First-principles data

compound & symmetry & case & method & result & measured \\
\hline
AlSc & Cmcm & - & r2SCAN & density ρ 3.03 g/cm³; formation energy ΔE$_{cp}$ relative to the most competing phases 48 meV atom⁻¹; energy of cohesion 4.23 eV atom⁻¹; electronic density of states at the Fermi level N(E$_F$) 0.59 per eV per atom & - \\
NaCs$_2$Sb & F$\bar{4}$3m & - & r2SCAN & density ρ 4.14 g/cm³; energy of cohesion 1.74 eV atom⁻¹ & - \\
Au3In3Sn4Bi2 & P3m1 & - & r2SCAN & density ρ 9.51 g/cm³; formation energy ΔE$_{cp}$ relative to the most competing phases 48 meV atom⁻¹; energy of cohesion 3.02 eV atom⁻¹; electronic density of states at the Fermi level N(E$_F$) 0.42 per eV per atom & - \\
ThNiSi & P63/mmc & no spin & r2SCAN & density ρ 9.08 g/cm³; energy of cohesion 5.90 eV atom⁻¹; electronic density of states at the Fermi level N(E$_F$) 0.814 per eV per atom & - \\
TlCd$_4$K & Cmmm & - & r2SCAN & density ρ 6.93 g/cm³; formation energy ΔE$_{cp}$ relative to the most competing phases 57 meV atom⁻¹; energy of cohesion 1.27 eV atom⁻¹; electronic density of states at the Fermi level N(E$_F$) 0.42 per eV per atom & - \\
tellurium(VI) oxide & Fd$\bar{3}$m & - & PBE & density ρ 4.45 g/cm³; formation energy ΔE$_{cp}$ relative to the most competing phases 22 meV atom⁻¹; energy of cohesion 3.70 eV atom⁻¹ & TeO3 (amorphous): density = 5075 kg/m³ \\
NiCr2Se4 & C2/m & - & r²SCAN+rVV10 & density ρ 6.15 g/cm³; formation energy ΔE$_{cp}$ relative to the most competing phases -3 meV atom⁻¹; energy of cohesion 4.01 eV atom⁻¹ & - \\
BaFeO3 & Cmcm & - & r²SCAN+U & density ρ 5.14 g/cm³; formation energy ΔE$_{cp}$ relative to the most competing phases 121 meV atom⁻¹ & BaFeO3 (perovskite type): density = 6.303 g/cm³ (X-ray cell volume) \\
SrAgSF & P4/nmm & - & r²SCAN+rVV10 & density ρ 5.53 g/cm³; formation energy ΔE$_{cp}$ relative to the most competing phases -28 meV atom⁻¹; energy of cohesion 4.57 eV atom⁻¹ & - \\
ordered Cs$_{0.2}$Li$_{0.8}$F & P$\bar{4}$2m & - & PBE & density ρ 2.79 g/cm³; formation energy ΔE$_{cp}$ relative to the most competing phases 61 meV atom⁻¹; energy of cohesion 4.13 eV atom⁻¹ & - \\
CsYV2O7 & R3m & - & r2SCAN & density ρ 3.29 g/cm³; formation energy ΔE$_{cp}$ relative to the most competing phases 34 meV atom⁻¹; energy of cohesion 6.02 eV atom⁻¹ & - \\
ZrTiCu & I4mm & - & r2SCAN & density ρ 6.52 g/cm³; formation energy ΔE$_{cp}$ relative to the most competing phases 16 meV atom⁻¹; energy of cohesion 4.86 eV atom⁻¹; electronic density of states at the Fermi level N(E$_F$) 0.49 per eV per atom & - \\
MnRb$_3$O$_4$ & P2$_1$/m & - & r²SCAN+U & density ρ 3.79 g/cm³ & - \\
caesium dihydrogen arsenate & Fdd2 & - & r2SCAN & density ρ 3.55 g/cm³; formation energy ΔE$_{cp}$ relative to the most competing phases -29 meV atom⁻¹; energy of cohesion 3.92 eV atom⁻¹ & CsH2AsO4 (I-42d): density = 3.53 g/cm³ (single crystal) \\
AlNi$_3$NaO$_5$ & P2$_1$/m & - & r2SCAN & density ρ 5.48 g/cm³; formation energy ΔE$_{cp}$ relative to the most competing phases 44 meV atom⁻¹; energy of cohesion 5.07 eV atom⁻¹ & - \\
Sb$_2$TeSe$_2$ & R3m & - & r²SCAN+D4 & density ρ 6.01 g/cm³; formation energy ΔE$_{cp}$ relative to the most competing phases 12 meV atom⁻¹ & - \\